When Cs4Zr5O12 in P-3m1 is calculated with r2SCAN+rVV10, the crystallographic density D_x is 5.50 g/cm^3, the decomposition energy (negative if stable) is 43 meV atom⁻¹ and the cohesive energy (E_coh) is 6.35 eV per atom.

We ran r²SCAN on AlAcO3 in Pm-3m and found that its crystallographic density D_x is 8.70 g/cm^3, its decomposition energy (negative if stable) is -112 meV atom⁻¹ and its cohesive energy (E_coh) is 6.72 eV per atom.

When Ga4Ni2Co3Ge2 in Immm is calculated with r²SCAN, the crystallographic density D_x is 8.55 g/cm^3, the decomposition energy (negative if stable) is 84 meV atom⁻¹, the cohesive energy (E_coh) is 4.05 eV per atom and the N(E_F) is 0.32 per eV per atom.

When Ce2Sr5O8 in Cmcm is calculated with r²SCAN, the crystallographic density D_x is 5.50 g/cm^3, the decomposition energy (negative if stable) is 31 meV atom⁻¹ and the cohesive energy (E_coh) is 5.81 eV per atom.

When Ga3NiMg3 in C2/m is calculated with r²SCAN, the crystallographic density D_x is 4.55 g/cm^3, the decomposition energy (negative if stable) is 33 meV atom⁻¹, the cohesive energy (E_coh) is 2.84 eV per atom and the N(E_F) is 0.33 per eV per atom.

We ran r2SCAN+U on Cu2PoO4 in I41/a and found that its crystallographic density D_x is 8.42 g/cm^3 and its decomposition energy (negative if stable) is 3 meV atom⁻¹.

When GaNi3Mo6N2 in C2 is calculated with r²SCAN, the crystallographic density D_x is 9.55 g/cm^3, the decomposition energy (negative if stable) is 17 meV atom⁻¹, the cohesive energy (E_coh) is 5.30 eV per atom and the N(E_F) is 0.50 per eV per atom.

When AlMg2Sr2LiN4 in P21/c is calculated with r²SCAN, the crystallographic density D_x is 3.83 g/cm^3, the decomposition energy (negative if stable) is 29 meV atom⁻¹ and the cohesive energy (E_coh) is 4.10 eV per atom.

As measured, SrO (Fm-3m) has a density of 5.04 g/cm³ and a cohesive energy of 5.2 eV per atom (atomization enthalpy at 298 K, from measured heats, thermochemical cycle). We ran r²SCAN on strontium oxide in P63/mmc and found that its crystallographic density D_x is 5.03 g/cm^3, its decomposition energy (negative if stable) is 33 meV atom⁻¹ and its cohesive energy (E_coh) is 5.26 eV per atom.

When Cs3TaO5 in Cm is calculated with r²SCAN, the crystallographic density D_x is 5.21 g/cm^3, the decomposition energy (negative if stable) is 68 meV atom⁻¹ and the cohesive energy (E_coh) is 4.81 eV per atom.

We ran r2SCAN+rVV10 on ilmenite-type VCuO3 in R-3 and found that its crystallographic density D_x is 5.53 g/cm^3 and its cohesive energy (E_coh) is 5.49 eV per atom.

When Nb16Ca6TlRbO32 in P1 is calculated with GGA-PBEsol, the crystallographic density D_x is 5.77 g/cm^3, the decomposition energy (negative if stable) is 9 meV atom⁻¹ and the N(E_F) is 0.08 per eV per atom.

We ran r²SCAN on Sn3Sc2Li3 in P63/mcm and found that its crystallographic density D_x is 4.16 g/cm^3, its cohesive energy (E_coh) is 3.32 eV per atom and its N(E_F) is 0.562 per eV per atom.

We ran r²SCAN on Ir4TiHfSc2 in Pm and found that its crystallographic density D_x is 13.73 g/cm^3, its decomposition energy (negative if stable) is 45 meV atom⁻¹, its cohesive energy (E_coh) is 6.98 eV per atom and its N(E_F) is 0.35 per eV per atom.

We ran r²SCAN on Ga11InCu4As8S8 in P-4m2 and found that its crystallographic density D_x is 4.93 g/cm^3, its decomposition energy (negative if stable) is 27 meV atom⁻¹ and its cohesive energy (E_coh) is 3.53 eV per atom.

We ran r²SCAN on CuSbS in Pnma and found that its crystallographic density D_x is 5.36 g/cm^3, its decomposition energy (negative if stable) is 39 meV atom⁻¹ and its cohesive energy (E_coh) is 3.33 eV per atom.

We ran r²SCAN on Co3Ge in Fm-3m and found that its crystallographic density D_x is 9.18 g/cm^3, its decomposition energy (negative if stable) is 34 meV atom⁻¹, its cohesive energy (E_coh) is 4.53 eV per atom and its N(E_F) is 0.74 per eV per atom.

We ran r²SCAN on Sn2Al2CuAs5 in C2 and found that its crystallographic density D_x is 4.97 g/cm^3, its decomposition energy (negative if stable) is 16 meV atom⁻¹ and its cohesive energy (E_coh) is 3.48 eV per atom.

When GaTi15O32 in Pm is calculated with r2SCAN+U, the crystallographic density D_x is 3.92 g/cm^3 and the decomposition energy (negative if stable) is 34 meV atom⁻¹.

We ran r²SCAN on Al2BeGeAs4 in I-42m and found that its crystallographic density D_x is 4.22 g/cm^3, its decomposition energy (negative if stable) is 25 meV atom⁻¹ and its cohesive energy (E_coh) is 3.70 eV per atom.

We ran r²SCAN on Pd2Li3H3 in I4/mmm and found that its crystallographic density D_x is 4.97 g/cm^3, its decomposition energy (negative if stable) is 17 meV atom⁻¹, its cohesive energy (E_coh) is 2.92 eV per atom and its N(E_F) is 0.13 per eV per atom.

We ran r2SCAN+rVV10 on InLa2H2 in I4/mmm and found that its crystallographic density D_x is 6.21 g/cm^3, its decomposition energy (negative if stable) is -19 meV atom⁻¹, its cohesive energy (E_coh) is 3.89 eV per atom and its N(E_F) is 0.29 per eV per atom.

In experiments on TlInSe2 (tetragonal, I4/mcm), the density is 7.18 g/cm³ (single crystal, 293 K). When thallium indium diselenide in C2/c is calculated with r2SCAN+rVV10, the crystallographic density D_x is 6.60 g/cm^3, the decomposition energy (negative if stable) is 28 meV atom⁻¹ and the cohesive energy (E_coh) is 3.24 eV per atom.

We ran r²SCAN on Nd8PoO31As7F in P1 and found that its crystallographic density D_x is 6.05 g/cm^3.

When SrReO4 in P21/c is calculated with r²SCAN, the crystallographic density D_x is 6.49 g/cm^3, the decomposition energy (negative if stable) is 25 meV atom⁻¹ and the cohesive energy (E_coh) is 5.80 eV per atom.

We ran r2SCAN+rVV10 on Sc21KTe32 in P2/m and found that its crystallographic density D_x is 5.17 g/cm^3, its decomposition energy (negative if stable) is 51 meV atom⁻¹ and its cohesive energy (E_coh) is 4.53 eV per atom.

We ran r²SCAN on Pd13Fe3 in Amm2 and found that its crystallographic density D_x is 11.06 g/cm^3, its decomposition energy (negative if stable) is 17 meV atom⁻¹, its cohesive energy (E_coh) is 4.33 eV per atom and its N(E_F) is 0.61 per eV per atom.

We ran r2SCAN+rVV10 on TlInB2O6 in R-3 and found that its crystallographic density D_x is 6.66 g/cm^3, its decomposition energy (negative if stable) is -2 meV atom⁻¹ and its cohesive energy (E_coh) is 5.52 eV per atom.

When AlTaGe in Cmcm is calculated with r²SCAN, the crystallographic density D_x is 9.61 g/cm^3, the cohesive energy (E_coh) is 5.34 eV per atom and the N(E_F) is 0.248 per eV per atom.

We ran r²SCAN on AlAu2Sc in Cmcm and found that its crystallographic density D_x is 10.64 g/cm^3, its decomposition energy (negative if stable) is 44 meV atom⁻¹, its cohesive energy (E_coh) is 4.34 eV per atom and its N(E_F) is 0.40 per eV per atom.

We ran r2SCAN+rVV10 on Y5Te6 in R-3m (spin polarisation off) and found that its crystallographic density D_x is 5.82 g/cm^3, its cohesive energy (E_coh) is 4.91 eV per atom and its N(E_F) is 0.417 per eV per atom.

We ran BEEF-vdW on AgPd12Ca3 in Im-3m and found that its crystallographic density D_x is 8.82 g/cm^3 and its N(E_F) is 1.17 per eV per atom.